Simulation summary

When the intermediate in the aqueous cleavage of the Ge-H bond of Ge(GeH3)2F-H (a cluster model of germanium) by HF2⁻ (3 further explicit waters, etchant at 1 mol/L, associative path; at this point: adduct) is calculated with B3LYP-D4/C-PCM, the Ge-H distance (bond to the leaving group) is 1.536 Å. We ran PBE0-D3(BJ) on gaseous GeH2F2 and found that its Ge-H distance (centre to ligand) is 1.518 Å, its Ge-F distance (centre to ligand) is 1.720 Å, its intrinsic atomic orbital charge on the central Ge is 1.31 e and its Bader charge on the central Ge is 2.05 e. When gaseous GeH3(SiMe3)⁺ (doublet, cation of: (trimethylsilyl)germane) is calculated with ωB97X-D3(BJ), the Ge-H distance (center to ligand) is 1.525 Å, the Ge-Si distance is 2.667 Å, the H-Ge-H angle is 117 degrees and the H-Ge-Si angle is 100 degrees. When the transition state in the aqueous oxidation of the Ge-H bond of Ge(GeH3)(OH)2-H (a cluster model of germanium) by H2O2 (3 further explicit waters, etchant at 1 mol/L, one-step oxidation; at this point: Ge-O forms, H-O forms, Ge-H breaks, O-O breaks and 4 H transfers) is calculated with B3LYP-D4/C-PCM, the Ge-H distance (bond to the leaving group) is 1.675 Å, the magnitude of the imaginary frequency is 932 cm-1, the Ge-O distance (forming bond) is 2.917 Å and the angle between the forming bond and the bond to the leaving group is 14 degrees. When the second transition state in the aqueous oxidation of the Ge-H bond of GeH(GeH3)(OH)-H (a cluster model of germanium) by HO2⁻ (3 further explicit waters, etchant at 1 mol/L, multistep oxidation; at this point: H-O forms, Ge-H breaks and O-O breaks) is calculated with B3LYP-D4/C-PCM, the Ge-H distance (bond to the leaving group) is 1.650 Å and the magnitude of the imaginary frequency is 851 cm-1. We ran PBE0-D3(BJ) on gaseous GeHI3 and found that its Ge-H distance (centre to ligand) is 1.524 Å, its Ge-I distance (centre to ligand) is 2.501 Å, its intrinsic atomic orbital charge on the central Ge is 0.39 e and its Bader charge on the central Ge is 1.16 e. When the second transition state in the aqueous cleavage of the Ge-H bond of Ge(GeH3)F2-H (a cluster model of germanium) by F⁻ (3 further explicit waters, etchant at 1 mol/L, associative path; at this point: Ge-O forms) is calculated with B3LYP-D4/C-PCM, the Ge-H distance (bond to the leaving group) is 1.576 Å, the magnitude of the imaginary frequency is 64 cm-1, the Ge-O distance (forming bond) is 2.880 Å and the angle between the forming bond and the bond to the leaving group is 84 degrees. We ran B3LYP-D4/C-PCM on the third transition state in the aqueous cleavage of the Ge-H bond of Ge(SiH3)F2-H (a cluster model of SiGe) by OH⁻ (3 further explicit waters, etchant at 1 mol/L, associative path; at this point: H transfer) and found that its Ge-H distance (bond to the leaving group) is 3.446 Å and its magnitude of the imaginary frequency is 751 cm-1. When GeH(GeH3)2-H dissolved in H2O (starting species, no attack yet on the dash-marked bond) is calculated with B3LYP-D4/C-PCM, the Ge-H distance (bond to the leaving group) is 1.546 Å. When the transition state in the aqueous oxidation of the Ge-H bond of GeH(SiH3)2-H (a cluster model of SiGe) by H2O2 (3 further explicit waters, etchant at 1 mol/L, one-step oxidation; at this point: Ge-O forms, H-O forms, Ge-H breaks, O-O breaks and 4 H transfers) is calculated with B3LYP-D4/C-PCM, the Ge-H distance (bond to the leaving group) is 1.677 Å, the magnitude of the imaginary frequency is 856 cm-1, the Ge-O distance (forming bond) is 2.941 Å and the angle between the forming bond and the bond to the leaving group is 9 degrees. We ran B3LYP-D4/C-PCM on the third transition state in the aqueous oxidation of the Ge-H bond of GeF3-H by HO2⁻ (3 further explicit waters, etchant at 1 mol/L, multistep oxidation; at this point: Ge-O forms) and found that its Ge-H distance (bond to the leaving group) is 1.527 Å, its magnitude of the imaginary frequency is 53 cm-1, its Ge-O distance (forming bond) is 2.976 Å and its angle between the forming bond and the bond to the leaving group is 69 degrees.